First-principles data

formula & symmetry & case & method & remark & result \\
\hline
LaCl3(10-10) & - & reaction La(py)* + pyridine(g) → La(py)2* (py = pyridine) at a top La atom (originally bonded to 8 Cl), 1.96 nm² cell & ωB97M-V//r2SCAN+rVV10 & not checked against measurements; a state may be metastable & reaction energy of the ligand's uptake -0.53 eV \\
otherwise clean Ge(001)-2×1 with in-plane strain ε∥ = −3.0% & - & reaction SiH2* → SiH* + H* (decomposition of an adsorbed fragment; the group's H moves to a surface Ge atom that is two bonds from its site) bridging the two atoms of one dimer (Ge and Ge), surface supercell of 2.41 nm² & r2SCAN+rVV10 & the surface rearranged as it relaxed & change in activation barrier due to zero-point energy -0.11 eV; ΔE$_{ZPE}$ of the reaction -0.03 eV \\
the gas-phase reaction WF6 + H2 → WHF5 + HF & - & - & transition-state theory on CCSD(T)//PBE0-D3(BJ) & not checked against measurements & log10 of the pseudo-first-order rate coefficient (s⁻¹) at 200 °C under 100 Pa of the co-reactant -17.0; log10 of the pseudo-first-order rate coefficient (s⁻¹) at 300 °C under 100 Pa of the co-reactant -13.2; log10 of the pseudo-first-order rate coefficient (s⁻¹) at 400 °C under 100 Pa of the co-reactant -10.6 \\
W(110) with 0.9×10¹⁴ Cl/cm² on its terrace & - & etch step *WO2 + *Cl → WO2Cl(g) (the W is an adatom, and takes Cl from the terrace), cell area 1.13 nm² & transition-state theory on rev-vdW-DF2//r2SCAN+rVV10 & not checked against measurements; a higher saddle may lie on the way; the products lie above the transition state & log10 k for crossing the barrier at 25 °C (k in s⁻¹) -3.0; log10 k for crossing the barrier at 250 °C (k in s⁻¹) 3.8; log10 k for crossing the barrier at 600 °C (k in s⁻¹) 7.5 \\
Si$_{4}$O$_{5}$N$_{2}$ on Si(001) & - & Si dangling bond (backed by three Si, a model of the Pb1 centre) near the interface, 1.0 Å into the Si from interface 2, total charge 0, reaction: Si-H + H′2 → Si-H′ + HH′ & RPBE & one path at one site in one model; an end point may not be fully relaxed; the same calculation in HSE06 missed its lab check & activation energy of the forward reaction 3.03 eV; back-reaction barrier, E$_{b}$,rev 3.04 eV; reaction energy, ΔE 0.00 eV \\
clean ruthenium (0001) surface & - & reaction [C2H3O2]* + Ru(dmbd)(CO)3 → [C2H3O2]Ru(dmbd)(CO)2* + CO (Ru(dmbd)(CO)3 = tricarbonyl(2,3-dimethylbutadiene)ruthenium) at a full inhibitor layer of acetic acid (bound by AcOH → C2H3O2* + ½ H2; 7.6 per nm²), 1.57 nm² supercell, gas pressure 10 Pa & transition-state theory on r2SCAN+rVV10 & not checked against measurements; an unconfirmed saddle; with estimated vibrations & base-10 logarithm of the per-site net rate in s⁻¹ at 150 °C, assuming no competing reactions -26.6; base-10 logarithm of the per-site net rate in s⁻¹ at 250 °C, assuming no competing reactions -22.1; base-10 logarithm of the per-site net rate in s⁻¹ at 350 °C, assuming no competing reactions -19.0 \\
tetragonal MoSi$_{2}$ (molybdenum silicide) & No. 139 & sodium at the silicon position, element-rich limits at μ$_{i}$ = μ$_{i}$(pure element) or where a vacancy formation energy reaches zero, other compounds neglected & RPBE on r2SCAN geometries & not checked against measurements; may not be converged with the cell's size & solution energy of Na under Mo-rich conditions, relative to bulk Na 2.71 eV; solution energy of Na under Si-rich conditions, relative to bulk Na 3.40 eV \\
MgCuSn & F-43m & (110) top surface, current in that plane and perpendicular to [1-10], single crystal with fully diffuse surfaces & r2SCAN + a Boltzmann size-effect model & not checked against measurements; its bulk resistivity comes from a calculation that missed its lab check & film resistivity ρ at t = 5 nm, T = 295 K 13.8 micro-ohm cm; film resistivity ρ at t = 10 nm, T = 295 K 10.2 micro-ohm cm; film resistivity ρ at t = 20 nm, T = 295 K 8.12 micro-ohm cm \\
Cd atom dissolved interstitially in amorphous Al$_{2}$O$_{3}$ & - & net charge 0, mean of per-cell minimum-energy sites & DD-PBE0 on r2SCAN geometries & not checked against measurements; a learned potential made the glass & solution energy (atomic Cd reference) 1.42 eV \\
free pair of neutral cadmium and platinum atoms & - & lowest-energy spin-unrestricted solution found & scalar-relativistic r2SCAN & - & net number of unpaired spins at a separation of 1.6 Å 0.00; net number of unpaired spins at a separation of 1.8 Å 0.00; net number of unpaired spins at a separation of 2 Å 0.00; net number of unpaired spins at a separation of 2.2 Å 0.00 \\
gaseous SbOCl⁻ & - & doublet, anion of: chlorooxoantimony & ωB97X-D3(BJ) & - & zero-point energy 0.078 eV \\
β-Ga$_{2}$O$_{3}$ (C2/m) with substitutional In_Ga at a concentration of 1.6×10²¹ cm⁻³ (4.17% of Ga sites) & - & periodic neutral impurity centers of C$_{1h}$ symmetry, 6 O in the first coordination shell, pristine r2SCAN lattice vectors, non-SOC calculation & r²SCAN & the same calculation in HSE06 missed its lab check & calculated bandgap shift upon doping, measured between the host-like band edges 0.029 eV \\
In-doped wurtzite AlN with In on 33.3% of cation sites & - & (0001) thin film, -1% epitaxial strain, one Al$_{32}$In$_{16}$N$_{48}$ SQS supercell, lowest unconstrained path found for ferroelectric switching of 48 f.u. & r2SCAN+rVV10 & not checked against measurements & activation barrier for ferroelectric switching 97.5 meV per formula unit \\
Al–Br bond cleavage in Al(CH$_{3}$CH(CH$_{2}$)CH$_{3}$)Br$_{2}$* to give Al(CH$_{3}$CH(CH$_{2}$)CH$_{3}$)Br* and Br* on the Al-terminated γ-TiAl(110) surface & - & - & rev-vdW-DF2 & this method puts whole depositions too far uphill & reaction energy relative to isolated adsorbed species, without coadsorbate interactions 0.11 eV \\
Σ3 (112)[1-10] symmetric tilt grain boundary in fcc Cu & - & - & LAK + Landauer transport & the same calculation in r2SCAN missed its lab check & area-specific resistance 0.109 fΩ m²; mean probability of electron backscattering at the interface 10.9 %; Landauer conductance per unit cross-sectional area 1.002 ×10¹⁵ S/m² \\
bare NiSi(010), in the setting Pnma, whose b is the shortest axis & - & surface Si atom (bonded to 4 Ni and Si, and to C of the adsorbate; level with the adsorbate-free surface's top heavy atom) beside intact adsorbed acetic acid, coverage 0.89 per nm² & r2SCAN on r2SCAN+rVV10 geometries & the thin slab distorts; the surface is metastable, as it has a lower form; at best metastable, as a reacted form is lower & Bader atomic charge q(Si) in the electronic ground state 0.90 e; q$_{Bader}$(Si) with the core hole (hole charge included) -0.01 e \\
fcc Ir & Fm-3m & Nb migration by the vacancy mechanism, path: the lowest for long-range travel, on Ir's site, paired with a vacancy of Ir & PBEsol & a rival form or path lies close; this method missed its lab check & minimum eigenvalue of ΔP$_{ij}$ = P$_{ij}$(saddle) − ⟨P$_{ij}$(ground state)⟩, averaged over orientations, P being the elastic dipole tensor (positive for expansion) -4.4 eV; intermediate principal component of the activation elastic dipole, saddle point minus orientation-averaged ground state (positive if it expands the crystal) 6.4 eV; largest eigenvalue of ΔP$_{ij}$ = P$_{ij}$(saddle) − ⟨P$_{ij}$(ground state)⟩ averaged over orientations (positive for lattice expansion) 21.1 eV \\
β-ZrF4(100) & - & reaction Zr* + 4 F* + 2 CH4(g) → Zr vacancy + ZrF2(CH3)2(g) + 2 HF(g) at a top Zr atom (originally bonded to 6 F), 1.54 nm² cell & RPBE//r2SCAN+rVV10 & r2SCAN+rVV10 missed its lab check on which materials etch & energy change of the overall reaction per etched atom 5.40 eV \\
the gas-phase dissociative ionization e⁻ + RhHCl2 → RhCl2 + H⁺ + 2 e⁻ & - & - & r2SCAN-D4//ωB97X-D3(BJ) & not checked against measurements; a ground state's spin is unsure & thermochemical threshold at 0 K 16.17 eV \\
hydroxylated m-ZrO$_{2}$(-111) slab carrying 4.5 bridging OH per nm² & - & reaction O-H* + Mo(NtBu)2(NMe2)2 → O-Mo(NtBu)2(NMe2)* + HNMe2 (Mo(NtBu)2(NMe2)2 = bis(tert-butylimido)bis(dimethylamido)molybdenum), supercell area of 1.33 nm² & r2SCAN+rVV10 & - & Bader partial charge on the reacting H atom in the transition-state structure 0.56 e; Bader partial charge on the reacting Mo atom in the transition-state structure 2.29 e; Bader partial charge on the reacting N atom in the transition-state structure -1.16 e \\
C$_{6}$H$_{6}$ adsorbed on TiN(100) exposing both N and Ti atoms & - & - & detailed balance with unit sticking on optB88-vdW//rev-vdW-DF2 & the same calculation in rev-vdW-DF2 missed its lab check on binding energies & log10(k$_{des}$/s⁻¹) at 200 °C 7.7; log10(k$_{des}$/s⁻¹) at 300 °C 8.9; log10(k$_{des}$/s⁻¹) at 400 °C 9.8 \\
Ga-doped layered hexagonal Al$_{0.83}$Sc$_{0.17}$N (50% of cation sites, layers held flat) & - & stress-free, Ga$_{24}$Al$_{16}$Sc$_{8}$N$_{48}$ SQS supercell, one configuration & PBEsol & - & cell parameter a 3.378 angstrom; unit-cell dimension along the c axis 4.443 angstrom \\
bare a-InGaZnO$_{4}$ & - & surface In atom (bonded to 4 O, and to Cl of the adsorbate; 1.1 Å below the adsorbate-free surface's top heavy atom) beside intact adsorbed Si2Cl6, at a coverage of 0.86/nm² & r2SCAN on r2SCAN+rVV10 geometries & one small patch, and a learned potential made the glass; at best metastable, as a reacted form is lower & Bader atomic charge q(In) in the electronic ground state 1.86 e; q$_{Bader}$(In) with the core hole (hole charge included) 2.29 e \\
gaseous TiCl2(NMe2)2 & - & name: dichlorobis(dimethylamido)titanium & ωB97X-D3(BJ) & - & zero-point energy 4.575 eV \\
amorphous oxide with a metal composition of In:Ga:Zn = 4:2:3 & - & O atom (bonded to 1 In, 2 Ga and 1 Zn; 2.31 Å from the defect) at interstitial H (charge -1; as H on metal; nearest metals Ga at 1.8 Å, In at 1.8 Å, Zn at 2.5 Å, In at 2.8 Å and Ga at 2.8 Å) & r²SCAN & such values missed their lab check; a learned potential made the glass; usually not the lowest form at this charge & C_Q(¹⁷O) -2.25 MHz; electric-field-gradient (EFG) asymmetry η 0.39 \\
gas-phase dissociation BH3(py) → BH3 + pyridine & - & py: pyridine & B2GP-PLYP-D3(BJ)//ωB97X-D3(BJ) & not checked against measurements & dissociation energy at 0 K 1.31 eV \\
wurtzite ZnO (10-10) slab model (space group P63mc, 6 cation layers, no substrate) & - & 2×1 supercell, 3 H$_{2}$O adsorbed on each surface per 34 Å² cell & r2SCAN+rVV10 & not checked against measurements & polar displacement in the middle of the film as a fraction of the bulk value, along the bulk displacement direction 100 %; modulus of the in-plane polar displacement u$_{IP}$ (cations relative to anions, slab centre) 0.624 angstrom; magnitude of the out-of-plane cation–anion polar displacement at the film center 0.000 angstrom \\
gas-phase dissociative ionization e⁻ + SnCl2(OMe2) → SnCl(OMe2) + Cl⁺ + 2 e⁻ & - & - & ωB97M-V//ωB97X-D3(BJ) & not checked against measurements & thermochemical threshold at 0 K 17.12 eV \\
gas-phase dissociative electron attachment e⁻ + GaEtCl2 → GaEtCl + Cl⁻ & - & - & PBE0-D3(BJ)//ωB97X-D3(BJ) & not checked against measurements & thermochemical threshold at 0 K 0.78 eV \\
hexagonal La$_{2}$O$_{3}$ & No. 164 & vacancy on the oxygen sublattice, charge -2, spin 1, on the O site with 4 La at a mean 2.39 Å, about C3v symmetry, nucleus: O with 6 La at 2.64 to 2.84 Å, 5.19 Å from the atom with the most spin, mean of 3 alike & HSE06 & - & ¹⁷O Fermi contact term 2.27 MHz; anisotropic part b of the ¹⁷O hyperfine interaction (A∥ = a$_{iso}$ + 2b) 0.31 MHz; ¹⁷O quadrupole coupling constant 0.65 MHz; EFG asymmetry (V$_{xx}$ − V$_{yy}$)/V$_{zz}$ 0.08; spin density integrated over the atom's Voronoi cell -0.007 electrons; s contribution to the site's PAW-sphere spin magnetisation -0.001 electrons \\
an N vacancy near the interface of Al2O3 on GaN(0001) & - & 3.5 Å into the GaN from interface 2, the N face, (000-1), of GaN against Al2O3, at a site bonded to 4 Ga & HSE06 & one site in one model; a metastable level; this method missed its lab check & (+1/0) charge transition level above the VBM of amorphous Al$_{2}$O$_{3}$ 4.56 eV; (+1/0) charge transition level below the CBM of amorphous Al$_{2}$O$_{3}$ 0.87 eV; thermodynamic charge transition level ε(0/-1) referenced to the GaN valence band maximum 3.07 eV; thermodynamic transition level (0/-1), energy below the conduction band edge of GaN 0.14 eV; (0/-1) charge transition level above the VBM of amorphous Al$_{2}$O$_{3}$ 4.54 eV; (0/-1) charge transition level below the CBM of amorphous Al$_{2}$O$_{3}$ 0.90 eV \\
adsorbate-free Rh(111) & - & C atom (in C5H5Mg; bonded to H, 2 C and Mg; one of 5 alike) of reacted MgCp2 (split into C5H5Mg (on Rh) and C5H5 (on Rh)), at a coverage of 1.01/nm² & r2SCAN ΔSCF on r2SCAN+rVV10 geometries & not checked against measurements; other products may be lower & initial-state part of the C 1s shift (relative to C bonded to H, 2 C and Mg in gaseous MgCp2, after adding the adsorbate-free surface's work function) 0.87 eV \\